Simulation summary

With SCC-DFTB (tight binding), we obtain for Si (Ia-3) (at 3 GPa) (remark: without LO-TO splitting) a highest-frequency Γ mode without LO–TO splitting of 481 cm-1. Measurements on Si (Fd-3m) at ambient pressure find a highest zone-centre phonon of 520 cm⁻¹ (Raman scattering).
With Stillinger-Weber (force field), we obtain for a sheet of WS2 (strained +1.6% along both in-plane axes) (remark: without LO-TO splitting) a highest-frequency Γ mode without LO–TO splitting of 487 cm-1.
With r2SCAN, we obtain for CuGaSiO4 (C2/m, no. 12) (remark: doubtful) a hole conductivity effective mass (directional harmonic mean) of 3.315 mₑ.
With PBE, we obtain for Hf3TiN4 (Pm-3m) a cell volume per atom of 11.2 Å³/atom.
With PBE, we obtain for TiTaW2N4 (P3m1, no. 156) (under 1.5 GPa) a D(E) averaged from about 0.2 eV below to about 0.2 eV above EF of 0.497 states/eV per atom.
Calculations on Hg6ZnSeTe6 (R3m, no. 160) (+1% axial strain in the [0001] direction) with PBEsol yield a lattice constant a of 4.513 Å, a c-axis length of 78.49 Å, a crystal density of 7.603 g cm⁻³, an average nearest-neighbour interatomic distance of 2.763 Å, a minimum first-shell coordination distance d_min of Zn of 2.642 Å and a longest Zn bond length in the first coordination shell of 2.665 Å.
With r2SCAN, we obtain for bcc Mg a D(E) averaged from about 0.2 eV below to about 0.2 eV above EF of 0.386 states/eV per atom, a mean magnitude of the group velocity on the Fermi surface of 11.44 10⁵ m/s, an elastic stiffness coefficient c11 of 39.53 GPa, an elastic stiffness coefficient c12 of 39.43 GPa and an elastic stiffness coefficient c44 of 36.14 GPa.
With PBEsol, we obtain for InAl3O6 (R3, no. 146) (+0.8% biaxial strain parallel to (0001)) an out-of-plane strain normal to (0001) of -0.506 %.
Calculations on Zn2Cd3Sn3O8 (P4mm, no. 99) (under 4 GPa) with vdW-DF-cx yield a cell volume per atom of 13.3 Å³/atom.
Calculations on TaWCN (P3m1, no. 156) with PET-OMat-S (machine-learned potential) yield a min. optical phonon freq. at Γ (imag. as negative) of 152.9 cm-1.
With PBEsol, we obtain for K3SbBi2O9 (P4/mmm, no. 123) a crystal density of 6.259 g cm⁻³, an average nearest-neighbour interatomic distance of 2.214 Å, a lattice constant a of 4.136 Å, a c-axis length of 12.42 Å and an average nearest-neighbor distance at the 6-coordinate Sb site of 2.030 Å.
With MACE-MPA-0+D3(BJ) (machine-learned potential), we obtain for Sr2CaZr2O7 (I4mm, no. 107) a min. optical phonon freq. at Γ (imag. as negative) of -129.8 cm-1.
Calculations on WMoS2Se2 (P3m1) with GFN1-xTB (tight binding) (remark: doubtful: it relaxed to a cell whose proportions differ from the given one's by over 8%) yield an elastic stiffness coefficient c33 of 89.48 GPa, an elastic stiffness coefficient c44 of 10.34 GPa and a Poisson's ratio νH in the Hill approximation of 0.262.
With PBE, we obtain for LiPt2InF8 (I422, no. 97) a crystal density of 7.122 g cm⁻³, an average nearest-neighbour interatomic distance of 2.061 Å, a lattice constant a of 5.411 Å, a c-axis length of 10.57 Å and an average nearest-neighbor distance at the 4-coordinate Pt site of 2.013 Å.
With PET-OMat-S (machine-learned potential), we obtain for AlVN2H (P-6m2) (-1% biaxial strain in the (0001) plane) a cell volume per atom of 8.8 Å³/atom.
With PBEsol, we obtain for Ta4WMo3N8 (C2/m, no. 12) (+2.25% biaxial strain parallel to (010)) a cell volume per atom of 10.5 Å³/atom.